When a Zn atom (with a share of the trapped electrons; neighbours O at 1.95 Å; H at 1.67 Å; nearest metal In at 2.56 Å; 1.22 Å from the defect) at an O vacancy holding one H (charge -1; as H on metal; the missing O was bonded to 1 In and 2 Zn; nearest metals Zn at 1.2 Å, In at 1.9 Å, Zn at 2.1 Å, Ga at 3.1 Å and Zn at 3.7 Å) in amorphous InGaZnO4 of low density (5.53 g/cm³) is calculated with LAK ΔSCF on r2SCAN geometries (remark: not checked against measurements; a learned potential made the glass; metals trap two of the electrons, and in HSE06 such forms are almost never as stable as charge +1; includes a lasting rearrangement of the glass; without the cell's charged background, about 0.2 eV higher per unit of positive charge), the core-level Zn 2p binding-energy shift (relative to its element's mean in the defect-free film) is 0.60 eV.